compound; case; method; remark; result
Si (elemental silicon); Siᵢ, charge +1, spin 1/2, about C3v symmetry, nucleus: Si with 4 Si at 2.35 to 2.38 Å, 3.06 Å from the atom with the most spin, mean of 3 alike; DD-PBE0 on HSE06 geometries; "this charge is never the stable one; the isotropic part lacks core polarization"; "²⁹Si isotropic hyperfine coupling constant -16.1 MHz; b(²⁹Si) (A∥ = a + 2b) -1.56 MHz"
H interstitial in amorphous InGaZnO₄; model 5 (168 atoms/cell); HSE06 + transition-state theory with r2SCAN prefactors; "a learned potential made the glass; the activation energy is too high, to judge by measurements"; "trap-limited defect diffusivity at 100 °C as log10(D in cm²/s), E_F at the CBM, trapping in charge state -1 -17.7; trap-limited defect diffusivity at 200 °C as log10(D in cm²/s), E_F at the CBM, trapping in charge state -1 -14.4; trap-limited defect diffusivity at 300 °C as log10(D in cm²/s), E_F at the CBM, trapping in charge state -1 -12.3; trap-limited defect diffusivity at 400 °C as log10(D in cm²/s), E_F at the CBM, trapping in charge state -1 -10.7"
C14 Cr₂Ta; relaxed using the r2SCAN functional; LAK; -; "resistivity–mean free path product for transport along a, constant-λ approximation 15.4 ×10⁻¹⁶ Ω m²; c-axis ρ₀λ figure of merit in the constant-mean-free-path approximation 10.4 ×10⁻¹⁶ Ω m²; ρλ (constant λ, from direction-averaged σ) 13.3 ×10⁻¹⁶ Ω m²"
Ru(0001) (clean surface); "RuO4 adsorbed on a full inhibitor layer of butanal (bound by butanal → C4H7O* + ½ H2; 3.8 per nm²), surface cell area 1.57 nm²"; transition-state theory on rev-vdW-DF2//r2SCAN+rVV10; "not checked against measurements; it binds more strongly between the inhibitors; the adsorbed precursor is ionized, so this holds only at about one per cell; with estimated vibrations"; "Arrhenius desorption activation energy of the intact molecule at 250 °C 0.80 eV; lg(k_des/s⁻¹), molecular desorption, T = 150 °C 5.8; lg(k_des/s⁻¹), molecular desorption, T = 250 °C 7.7; lg(k_des/s⁻¹), molecular desorption, T = 350 °C 8.9"